Computed values

Pb2HgZnS4 [P3m1] was studied in HSE06, where its E_form equals -0.45 eV atom⁻¹.
Li2NaRbS2 [#99] was studied in LDA, where its E_form equals -1.43 eV atom⁻¹.
Within rev-vdW-DF2, Nb2B [#160] (remark: doubtful: it includes the strain energy of another functional's geometry) is found to have an E_form of -0.24 eV atom⁻¹.
Sc3SbTe2 [#71] was studied in GGA-PBEsol, where its E_form equals -1.13 eV atom⁻¹.
Al4Pd2Cu [#65] was studied in r²SCAN, where its E_form equals -0.59 eV atom⁻¹.
Hf2NaN3 [#164] was studied in RPA@r2SCAN, where its E_form equals -1.56 eV atom⁻¹.
Within PET-OMAD-S+D3(BJ) (machine-learned potential), Ga2TeSe2 [#8] is found to have an E_form of -0.35 eV atom⁻¹.
Nb2AlSiGe [Imm2] was studied in GGA-PBEsol, where its E_form equals -0.37 eV atom⁻¹.
Within r²SCAN, TaAsSe [Pbcm] is found to have an E_form of -0.47 eV atom⁻¹.
BSiGeP [#9] was studied in RPA@r2SCAN, where its E_form equals -0.13 eV atom⁻¹.
Within PET-MAD-S 1.6 (machine-learned potential), Hg6S2Te3Se [P1] is found to have an E_form of -0.21 eV atom⁻¹.
Au2Pt [#63] was studied in r²SCAN, where its E_form equals 0.05 eV atom⁻¹.
Within HSE06+D3(BJ), NbMoSSe3 [P3m1] is found to have an E_form of -0.90 eV atom⁻¹.
Within r²SCAN, CuRu2NbTa2 [#99] is found to have an E_form of -0.17 eV atom⁻¹.
Within r²SCAN, KNO2 [C2] is found to have an E_form of -0.99 eV atom⁻¹. As measured, KNO2 (rhombic) has a formation enthalpy of -88.39 kcal/mol (298 K).
BaPb2SnTe4 [P4/mmm] was studied in r2SCAN+rVV10, where its E_form equals -0.79 eV atom⁻¹.